tetragonal ordered PbSnSe0.5S1.5 [I4/mmm] by PET-MAD-S 1.6 (machine-learned potential) => elastic stiffness constant C44 15.48 GPa, Poisson's ratio (Hill) 0.288, longitudinal sound velocity vl (polycrystalline) 3.721 km s⁻¹, transverse acoustic velocity vT in polycrystalline form 2.030 km s⁻¹, elastic Debye temperature θD 226.2 K
Ti4PdCu [P4/mmm], on the lattice of Zr4PdCu by SevenNet-l3i5 (machine-learned potential) => elastic stiffness constant C44 27.27 GPa, Poisson's ratio (Hill) 0.302, longitudinal sound velocity vl (polycrystalline) 3.525 km s⁻¹, transverse acoustic velocity vT in polycrystalline form 1.879 km s⁻¹, elastic Debye temperature θD 229.7 K
hexagonal TaAu2 [P6/mmm] by MACE-MPA-0 (machine-learned potential) => elastic stiffness constant C44 28.63 GPa, Poisson's ratio (Hill) 0.384, longitudinal sound velocity vl (polycrystalline) 4.024 km s⁻¹, transverse acoustic velocity vT in polycrystalline form 1.748 km s⁻¹, elastic Debye temperature θD 227.4 K
In4GaScN6 [P3] by GFN1-xTB (tight binding) => elastic stiffness constant C44 17.98 GPa, Poisson's ratio (Hill) 0.344, longitudinal sound velocity vl (polycrystalline) 4.112 km s⁻¹, transverse acoustic velocity vT in polycrystalline form 2.003 km s⁻¹, elastic Debye temperature θD 279.8 K
trigonal InMgTiCl6 [P312] by PBEsol => elastic stiffness constant C44 9.12 GPa, maximum spin magnetic moment on a single atom 0.766 Bohr magnetons, Poisson's ratio (Hill) 0.316, longitudinal sound velocity vl (polycrystalline) 3.436 km s⁻¹, transverse acoustic velocity vT in polycrystalline form 1.782 km s⁻¹, elastic Debye temperature θD 199.7 K
HfZr2S3Se3 [R3] by PET-MAD-S 1.6+D3(BJ) (machine-learned potential) => elastic stiffness constant C44 9.21 GPa, Poisson's ratio (Hill) 0.233
rhombohedral Co (cobalt) [R-3m] by EAM (force field) => elastic stiffness constant C44 60.62 GPa, Poisson's ratio (Hill) 0.344, longitudinal sound velocity vl (polycrystalline) 5.555 km s⁻¹, transverse acoustic velocity vT in polycrystalline form 2.712 km s⁻¹, elastic Debye temperature θD 406.1 K; vs expt.: Co (P63/mmc): longitudinal speed of sound 5.73 km/s (298 K), transverse speed of sound 3000 m/s; Co (fcc + hcp): Poisson's ratio 0.32 (polycrystal, cast, mixed 33% fcc and 67% hcp); Co (phase not stated): Debye temperature 385 K (100 to 300 K, calorimetric, chosen to fit specific heat at 100-300 K)
rhombohedral In6GaP4As3 [R3m] by PET-OMAD-S (machine-learned potential) => elastic stiffness constant C44 25.85 GPa, Poisson's ratio (Hill) 0.292, Vickers hardness (empirical model) 4.498 GPa, longitudinal sound velocity vl (polycrystalline) 4.465 km s⁻¹, transverse acoustic velocity vT in polycrystalline form 2.421 km s⁻¹, elastic Debye temperature θD 272.0 K
ScAl6BSb8 [P3m1] by SevenNet-l3i5 (machine-learned potential) => elastic stiffness constant C44 10.73 GPa, Poisson's ratio (Hill) 0.368, longitudinal sound velocity vl (polycrystalline) 4.057 km s⁻¹, transverse acoustic velocity vT in polycrystalline form 1.855 km s⁻¹, elastic Debye temperature θD 202.2 K
rhombohedral In4Al3As4Bi3 [R3m] by PET-OMAD-S (machine-learned potential) => elastic stiffness constant C44 14.52 GPa, Poisson's ratio (Hill) 0.337, longitudinal sound velocity vl (polycrystalline) 3.448 km s⁻¹, transverse acoustic velocity vT in polycrystalline form 1.711 km s⁻¹, elastic Debye temperature θD 184.9 K
cubic Ti (titanium) [Fm-3m] by r2SCAN => elastic stiffness constant C44 67.08 GPa, Poisson's ratio (Hill) 0.341, longitudinal sound velocity vl (polycrystalline) 6.006 km s⁻¹, transverse acoustic velocity vT in polycrystalline form 2.949 km s⁻¹, elastic Debye temperature θD 380.7 K; vs expt.: Ti (P63/mmc): Poisson's ratio 0.34 (>99% pure); Ti (hcp, P63/mmc): longitudinal speed of sound 6260 m/s; Ti (phase not stated): transverse speed of sound 3125 m/s (polycrystal, 293 K, isotropic, unbounded solid), Debye temperature 420 K (mostly from low-temperature calorimetry)
trigonal ordered TiSnS3.5Se0.5 [P3m1] by PET-OMAD-S+D3(BJ) (machine-learned potential) => elastic stiffness constant C44 17.75 GPa, Poisson's ratio (Hill) 0.244
tetragonal Sc2TiNbGe2 [P-4m2] by PET-OMAD-S (machine-learned potential) => elastic stiffness constant C44 54.18 GPa, Poisson's ratio (Hill) 0.311
CrCo3 [Pm-3m] by PBEsol => elastic stiffness constant C44 217.0 GPa, Poisson's ratio (Hill) 0.254, longitudinal sound velocity vl (polycrystalline) 7.469 km s⁻¹, transverse acoustic velocity vT in polycrystalline form 4.290 km s⁻¹, elastic Debye temperature θD 656.5 K
trigonal ordered Mg0.5Zn0.5MoP2 [P-3m1] by MACE-MPA-0 (machine-learned potential) => elastic stiffness constant C44 50.43 GPa, Poisson's ratio (Hill) 0.289, longitudinal sound velocity vl (polycrystalline) 5.260 km s⁻¹, transverse acoustic velocity vT in polycrystalline form 2.867 km s⁻¹, elastic Debye temperature θD 380.6 K
tetragonal Sr2ZnBN3 [P4/mmm] by MACE-MPA-0 (machine-learned potential) => elastic stiffness constant C44 0.98 GPa, Poisson's ratio (Hill) 0.435
trigonal CaCd2AsSb [P3m1] by PET-OMat-S (machine-learned potential) => elastic stiffness constant C44 18.44 GPa, Poisson's ratio (Hill) 0.282, longitudinal sound velocity vl (polycrystalline) 3.587 km s⁻¹, transverse acoustic velocity vT in polycrystalline form 1.977 km s⁻¹, elastic Debye temperature θD 218.3 K
rhombohedral Ta3W4 [R3m] by SevenNet-0 (machine-learned potential) => elastic stiffness constant C44 44.44 GPa, Poisson's ratio (Hill) 0.417, longitudinal sound velocity vl (polycrystalline) 4.375 km s⁻¹, transverse acoustic velocity vT in polycrystalline form 1.648 km s⁻¹, elastic Debye temperature θD 216.8 K
rhombohedral Hf3Si4C7 [R3m] by SevenNet-0 (machine-learned potential) => elastic stiffness constant C44 32.42 GPa, Poisson's ratio (Hill) 0.357, longitudinal sound velocity vl (polycrystalline) 6.299 km s⁻¹, transverse acoustic velocity vT in polycrystalline form 2.973 km s⁻¹, elastic Debye temperature θD 427.8 K
cubic MgZrCoIn [F-43m] by PBEsol => elastic stiffness constant C44 70.14 GPa, Poisson's ratio (Hill) 0.309, longitudinal sound velocity vl (polycrystalline) 5.020 km s⁻¹, transverse acoustic velocity vT in polycrystalline form 2.637 km s⁻¹, elastic Debye temperature θD 344.3 K
Pt4Ni3PdAu4Al4 [I4mm] by PET-OMat-S (machine-learned potential) => elastic stiffness constant C44 59.44 GPa, Poisson's ratio (Hill) 0.370, longitudinal sound velocity vl (polycrystalline) 4.029 km s⁻¹, transverse acoustic velocity vT in polycrystalline form 1.829 km s⁻¹, elastic Debye temperature θD 250.6 K
Ca3Ga [P4/mmm] by PET-OMat-S (machine-learned potential) => elastic stiffness constant C44 17.95 GPa, Poisson's ratio (Hill) 0.236, longitudinal sound velocity vl (polycrystalline) 4.352 km s⁻¹, transverse acoustic velocity vT in polycrystalline form 2.558 km s⁻¹, elastic Debye temperature θD 262.2 K
tetragonal Ta3PdNi2 [P4/mmm] by MACE-MPA-0 (machine-learned potential) => elastic stiffness constant C44 91.37 GPa, Poisson's ratio (Hill) 0.366, longitudinal sound velocity vl (polycrystalline) 4.414 km s⁻¹, transverse acoustic velocity vT in polycrystalline form 2.027 km s⁻¹, elastic Debye temperature θD 275.9 K
tetragonal Cs2CuAuCl2Br4 [I4/mmm] by MACE-MPA-0 (machine-learned potential) => elastic stiffness constant C44 1.76 GPa, Poisson's ratio (Hill) 0.344, longitudinal sound velocity vl (polycrystalline) 2.018 km s⁻¹, transverse acoustic velocity vT in polycrystalline form 0.983 km s⁻¹, elastic Debye temperature θD 100.8 K
ZnTaNi2 [P4/mmm] by PET-OMat-S (machine-learned potential) => elastic stiffness constant C44 106.2 GPa, Poisson's ratio (Hill) 0.331, longitudinal sound velocity vl (polycrystalline) 4.735 km s⁻¹, transverse acoustic velocity vT in polycrystalline form 2.380 km s⁻¹, elastic Debye temperature θD 336.2 K
hexagonal Y3FeAl5 [P-62m] by SevenNet-l3i5 (machine-learned potential) (remark: not the ground state) => elastic stiffness constant C44 47.23 GPa, Poisson's ratio (Hill) 0.296, longitudinal sound velocity vl (polycrystalline) 5.238 km s⁻¹, transverse acoustic velocity vT in polycrystalline form 2.819 km s⁻¹, elastic Debye temperature θD 342.8 K
Ti3TaTl2C2 [P3m1] by PET-MAD-S 1.6 (machine-learned potential) => elastic stiffness constant C44 63.33 GPa, Poisson's ratio (Hill) 0.252, longitudinal sound velocity vl (polycrystalline) 4.650 km s⁻¹, transverse acoustic velocity vT in polycrystalline form 2.677 km s⁻¹, elastic Debye temperature θD 355.6 K
tetragonal Li4ZrS4 [I-42m] by PET-OMAD-S (machine-learned potential) => elastic stiffness constant C44 3.26 GPa, Poisson's ratio (Hill) 0.359, longitudinal sound velocity vl (polycrystalline) 4.093 km s⁻¹, transverse acoustic velocity vT in polycrystalline form 1.919 km s⁻¹, elastic Debye temperature θD 231.6 K
trigonal SrRu2S6 [P-31m] by PBEsol => elastic stiffness constant C44 64.60 GPa, Poisson's ratio (Hill) 0.282, longitudinal sound velocity vl (polycrystalline) 5.915 km s⁻¹, transverse acoustic velocity vT in polycrystalline form 3.260 km s⁻¹, elastic Debye temperature θD 409.1 K
hexagonal TaB2 (tantalum diboride) [P6/mmm], at the lattice parameters of CrB2 by SevenNet-0 (machine-learned potential) => elastic stiffness constant C44 153.0 GPa, Poisson's ratio (Hill) 0.361, longitudinal sound velocity vl (polycrystalline) 7.023 km s⁻¹, transverse acoustic velocity vT in polycrystalline form 3.275 km s⁻¹, elastic Debye temperature θD 556.8 K
rhombohedral KInF3 [R-3] by SevenNet-l3i5 (machine-learned potential) => elastic stiffness constant C44 11.04 GPa, Poisson's ratio (Hill) 0.340, longitudinal sound velocity vl (polycrystalline) 3.490 km s⁻¹, transverse acoustic velocity vT in polycrystalline form 1.718 km s⁻¹, elastic Debye temperature θD 213.5 K
tetragonal EuAgTeF [P4/nmm] by SevenNet-0 (machine-learned potential) => elastic stiffness constant C44 18.39 GPa, Poisson's ratio (Hill) 0.354, longitudinal sound velocity vl (polycrystalline) 3.195 km s⁻¹, transverse acoustic velocity vT in polycrystalline form 1.519 km s⁻¹, elastic Debye temperature θD 180.1 K